| crystal | space group | system | method | remark | average electron effective mass [mₑ] |
|---|---|---|---|---|---|
| strontium gold nitride (Sr2AuN) | R-3m | - | EV93 | - | 0.20 |
| Ac4AsPH4Br2 | C2/m | - | r²SCAN+D3(BJ)-ATM | - | 0.38 |
| ordered HfSe2I0.5Br1.5 | P1 | - | r²SCAN+D3(BJ)-ATM | - | 0.64 |
| LiSrCuCl5F | P1 | - | r2SCAN | doubtful | 2.10 |
| rubidium scandium oxide (RbScO2) | R-3m | - | LAK | - | 0.61 |
| Cu2CdSiTe3Se | Cm | - | r²SCAN+rVV10 | doubtful | 0.10 |
| ordered Rb0.5K0.5SbF4 | C2 | - | r²SCAN+D3(BJ) | - | 1.43 |
| barium strontium gold arsenide (BaSrAuAs) | F-43m | - | MS2 | - | 0.14 |
| LiMgZrAu | F-43m | - | revTPSS | doubtful: the gap is so narrow that the bands may be inverted | 0.28 |
| NaK2OCl | P4/mbm | - | r2SCAN | doubtful | 0.43 |
| ordered Cs0.5Na0.5MgAs0.5P0.5 | Imm2 | - | SCAN+rVV10 | - | 0.20 |
| LiScAuAl intermetallic | F-43m | - | r2SCAN | - | 0.80 |
| Na4H2O2BrCl | Pm | - | mTASK | - | 0.48 |
| GeBi2Se4 | R-3m | - | HLE17 | - | 0.21 |
| Al5As4Sb | Imm2 | - | r2SCAN | - | 0.32 |
| ordered Cd0.2Hg0.2Zn0.6Te | R3m | - | r²SCAN-L | - | 0.07 |
| titanium iridium phosphide (TiIrP) | F-43m | - | LDA | - | 0.56 |
| Cs3NbO4 | Imm2 | - | TASK | - | 0.68 |
| InGa2AsP2 | I-4m2 | - | MS-B86bl | - | 0.07 |
| sodium potassium bromide (NaK2Br3) | I4/mmm | - | LDA | - | 0.35 |
| Cs2Au2ZnHgTe4 | C222 | - | PBEsol | - | 0.27 |
| Li2CuVS3Se | Cm | - | HSEsol | - | 1.83 |
| ScInSe2O6F2 | Pm | - | r²SCAN+D3(BJ)-ATM | - | 1.63 |
| Rb2PdCl4 | P4/mmm | on the lattice of K2PdCl4 | PBEsol | - | 0.98 |
| Li2Sr2PBi | P-6m2 | - | r2SCAN | - | 0.41 |
| Cd3Mg3S4Se2 | P3m1 | - | r2SCAN | - | 0.21 |
| Hg2GeTe4 | I-42m | - | HLE17 | - | 0.13 |
| ScGe2NbO8 | I-4 | - | HSE06 | doubtful | 2.58 |
| GaGeIO6 | P312 | - | LDA | doubtful | 0.86 |
| strontium gold arsenide (Sr2AuAs) | R3m | - | LDA (VWN) | doubtful: the gap is so narrow that the bands may be inverted | 0.39 |
| NaKAuP | Ama2 | - | BEEF-vdW | - | 0.40 |
| InAl5AsSb5 | P3m1 | - | MS1 | - | 0.10 |